First-principles data

With r²SCAN with HSE06 band edges, we obtain for Cl on O's site in HgCd2O3 (R-3m) (site 3b at 0 0 0.5) (remark: further charges may be stable) a transition level above valence band (+1/0) of 1.30 eV and a transition level below conduction band (+1/0) of 0.02 eV.
With r²SCAN+rVV10 with HSE06 band edges, we obtain for the Vac<sub>S</sub> defect in MgHg<sub>4</sub>S<sub>5</sub> (I-4m2, No. 119) (site 2c at 0 0.5 0.25) (remark: further charges may be stable) a transition level above valence band (+2/0) of 0.71 eV and a transition level below conduction band (+2/0) of 0.25 eV.
Calculations on the F<sub>O</sub> defect in C<sub>14</sub>H<sub>14</sub>BrNO<sub>5</sub> (P2<sub>1</sub>, No. 4) (site 2a at 0.46 0.91 0.18) with r²SCAN+rVV10 with HSE06 band edges yield a transition level above valence band (+1/0) of 0.46 eV, a transition level below conduction band (+1/0) of 2.47 eV, a transition level above valence band (0/-1) of 2.53 eV and a transition level below conduction band (0/-1) of 0.39 eV.
With DD-RSH-CAM, we obtain for the Cu<sub>i</sub> defect in rhombohedral GeTe a transition level above valence band (+1/0) of 0.56 eV and a transition level below conduction band (+1/0) of 0.00 eV.
With r²SCAN+rVV10 with HSE06 band edges, we obtain for the F<sub>S</sub> defect in Ag<sub>2</sub>SnSe<sub>2</sub>S (Cmc2<sub>1</sub>, No. 36) a transition level above valence band (+1/-1) of 0.32 eV and a transition level below conduction band (+1/-1) of 0.50 eV.
Calculations on the Li<sub>i</sub> defect in SbP<sub>5</sub>O<sub>14</sub> (Pnma, No. 62) with r²SCAN with HSE06 band edges (remark: further charges may be stable) yield a transition level above valence band (+1/0) of 5.05 eV and a transition level below conduction band (+1/0) of 1.27 eV.
With HSE, we obtain for the Br<sub>S</sub> defect in ZrS<sub>3</sub> (Cmcm, No. 63) (site 4c at 0 0.72 0.25) (remark: further charges may be stable) a transition level above valence band (+1/-1) of 1.63 eV and a transition level below conduction band (+1/-1) of 0.20 eV.
With HSE, we obtain for the Eu<sub>Zn</sub> defect in Mg<sub>2</sub>ZnS<sub>3</sub> (Cc, No. 9) a transition level above valence band (+1/0) of 1.02 eV and a transition level below conduction band (+1/0) of 3.08 eV.